Calculated properties

With PET-OMat-S (machine-learned potential), we obtain for NbNi (P21/m) a volume of 14.4 Å³ per atom.
Calculations on VOsPt2 (P4/mmm) with WC yield a density of states within about 0.2 eV of the Fermi level of 0.908 states/eV per atom, a mean Fermi velocity of 3.536 10⁵ m/s, a spin polarisation near the Fermi level of 33.32 % and a largest spin moment on one atom of 0.429 μB.
Calculations on Nb8Ni3Ru (C2/m) (-1% biaxial strain in the (001) plane) with HSE06 hybrid DFT yield a density of states within about 0.4 eV of the Fermi level of 0.734 states/eV per atom, an energy relative to the unstrained cell of 2.766 meV/atom and a mean in-plane stress, positive in tension of -2.822 GPa.
With DFT (PBEsol), we obtain for TaVMoIr (F-43m) a density of states within about 0.2 eV of the Fermi level of 0.929 states/eV per atom, a mean Fermi velocity of 3.027 10⁵ m/s, a shear modulus (Hill average) of 112.3 GPa, a Young's modulus (Hill average) of 296.1 GPa, an elastic constant C11 of 431.9 GPa and an elastic constant C12 of 190.9 GPa.
With PET-OMat-S (machine-learned potential), we obtain for Cd2Hg2Zn3Te7 (R3m) a volume of 33.5 Å³ per atom.
With DFT (PBEsol), we obtain for CoIn2 (P4/mmm) a calculated band gap of 0.00 eV.
With MACE-MPA-0 (machine-learned potential), we obtain for Y7ScO4 (C2) a volume of 19.5 Å³ per atom.
With PET-OMAD-S (machine-learned potential), we obtain for Sc4YN5 (Immm) a shear modulus (Hill average) of 151.2 GPa, a Young's modulus (Hill average) of 359.6 GPa, a Poisson's ratio (Hill average) of 0.189, a longitudinal speed of sound in a polycrystal of 9.091 km/s, a transverse speed of sound in a polycrystal of 5.630 km/s and an elastic Debye temperature of 812.0 K.
Calculations on YNiP2 (I-4m2) with r2SCAN meta-GGA yield a formation energy of -1.16 eV per atom.
Calculations on La5YIn2N2 (I4/mmm) with HISS (remark: without LO-TO splitting) yield a highest zone-center phonon of 385 cm⁻¹.
With PBEsol+U, we obtain for YVSe4 (I41/a) a volume of 24.2 Å³ per atom.
Calculations on HgPtCl6 (C2/m) (+1.5% uniaxial strain along [001]) with vdW-DF yield a volume of 27.1 Å³ per atom.
Calculations on V8Cr3W (C2/m) with HSE12s yield a calculated band gap of 0.00 eV.
Calculations on SrNiMn2 (R3m) with DFT (PBEsol) (remark: not the ground state) yield a magnetic moment of 1.44 μB per atom.
Calculations on CoBiS (Pmn21) (+1.5% biaxial strain in the (010) plane) with HSE06 hybrid DFT (remark: doubtful) yield a calculated smallest direct gap of 0.636 eV.
Calculations on GeO2 (I41/amd) with MACE-MPA-0 (machine-learned potential) yield a formation energy of -1.73 eV per atom. In experiments on GeO2 (β, trigonal, P3121), the formation enthalpy is -555 kJ/mol.
Calculations on Cs3Bi3Se5S (Cm) with r2SCAN meta-GGA yield a mean electronic relative permittivity of 7.849 and a long-wavelength refractive index (mean over directions) of 2.802.
Calculations on LiNiBr4 (I-4) with r2SCAN meta-GGA (remark: not the ground state) yield a volume of 30.5 Å³ per atom.
Calculations on ordered Hg0.75Zn0.25Se0.25Te0.75 (Cm) with MACE-MPA-0 (machine-learned potential) yield a shear modulus (Hill average) of 14.91 GPa, a Young's modulus (Hill average) of 39.47 GPa, a Poisson's ratio (Hill average) of 0.324, a longitudinal speed of sound in a polycrystal of 2.865 km/s, a transverse speed of sound in a polycrystal of 1.462 km/s and an elastic Debye temperature of 151.1 K.
Calculations on CaBi2S2O2 (Cm) with WC (remark: doubtful: it includes the strain energy of another functional's geometry) yield an energy of mixing from CaBi2O4 and CaBi2S4 in the C2/m structure of 115.0 meV/atom.
Calculations on Ti2Cr (Cmcm) (-1.5% biaxial strain in the (001) plane) with DFT (PBEsol) yield a density of states within about 0.2 eV of the Fermi level of 1.304 states/eV per atom, an energy relative to the unstrained cell of 3.585 meV/atom and a mean in-plane stress, positive in tension of -3.105 GPa.
With DFT (PBEsol), we obtain for Sr2Mn2OTe2F2 (I4/mmm) (-0.5% uniaxial strain along [110]) a volume of 19.2 Å³ per atom.
With r2SCAN meta-GGA, we obtain for Sr2CuZn (Amm2) a phonon-limited resistivity at 300 K of 20.8 μΩ cm.
Calculations on Cd2HfO4 (C2/m) (+2.25% biaxial strain in the (001) plane) with PET-MAD-S 1.6 (machine-learned potential) (remark: without LO-TO splitting) yield a highest zone-center phonon of 683 cm⁻¹.